Simulation summary

Formula; Space group; System; Functional; Mean outward shift of the defect site's first shell of neighbours [Å]; Largest shift of a host atom [Å]
AlGa2N2P; P3m1; neutral V(Ga) defect (site 1 of 4), 36-atom supercell; PBEsol; 0.493; 0.493
ordered AlP0.5As0.5; R3m; neutral As(P) defect, 28-atom supercell; PBE; 0.066; 0.068
CuPt-type In0.5Ga0.5As; -; neutral As(Ga) defect, 28-atom supercell; r2SCAN; 0.120; 0.178
CuIrMo6; P4/mmm; neutral Ir(Mo) defect (next to 4 Cu and 8 Mo), 32-atom supercell; PBE; -0.025; 0.092
Ti3HfCN3; P4/mmm; neutral N vacancy (next to 6 Ti), 32-atom cell; PBE; 0.150; 0.155
TiSi3C4; Pmm2; neutral Si vacancy (site 2 of 2), 32-atom cell; PBEsol; -0.108; 0.670
CrMoS2Se2; P3m1; neutral Se(S) defect (next to 3 Cr), 24-atom supercell; rev-vdW-DF2; 0.042; 0.043
S2SeZn3; P3m1; neutral V(Zn) defect (site 2 of 6), 36-atom supercell; PBEsol; -0.046; 0.119
Al3NiRu; I4mm; neutral V(Ru) defect, 25-atom supercell; PBEsol; -0.034; 0.174
K6Si2O7; P21/c; neutral K vacancy (site 1 of 3), 30-atom cell; r2SCAN; 0.133; 0.403
ordered GaTe0.5Se0.5; P-6m2; neutral V(Ga) defect (next to 1 Ga and 3 Te), 32-atom supercell; PBE+D3(BJ); -0.502; 0.859
BaNa2S2; P-3m1; neutral V(Na) defect, 30-atom supercell; PBEsol; 0.150; 0.264
Ba2O6SnTi; Amm2; neutral V(Ba) defect, 30-atom supercell; PBEsol; 0.068; 0.119
HfPtSi2; Pmn2_1; neutral Hf(Pt) defect, 32-atom supercell; PBEsol; 0.076; 1.001
F2NbS; P4/mmm; neutral V(S) defect, 32-atom supercell; PBE; 0.176; 0.176
GaRhTh; P31m; neutral Ga(Rh) defect (next to 3 Ga and 6 Th), 27-atom supercell; r2SCAN; 0.051; 0.124
La4Se3O4; Amm2; neutral La vacancy (site 2 of 3), 33-atom cell; PBEsol; 0.351; 0.432
MgCd2Hg3Te6; P3m1; neutral Cd vacancy (site 2 of 2), 36-atom cell; r2SCAN; -0.240; 0.334
In2GaSb3; P3m1; neutral Sb vacancy (next to 4 In), 24-atom cell; PBEsol; -0.327; 0.976
ordered LiTa0.5Nb0.5O3; R3; neutral V(Li) defect (site 1 of 2), 40-atom supercell; PBEsol; 0.109; 0.144
CuP2; P2_1/c; neutral P(Cu) defect, 24-atom supercell; r2SCAN; 0.126; 0.354
ordered Hf0.25Zr0.75O2; I-42m; neutral V(Zr) defect (site 1 of 2), 24-atom supercell; PBEsol; 0.223; 0.292
LiCrTiO4; Imma; neutral Li-on-Cr antisite, 28-atom cell; PBEsol; 0.104; 0.146
HfZr2TiO8; Cmm2; neutral Ti-on-Zr antisite (site 1 of 2), 24-atom cell; PBE; -0.080; 0.192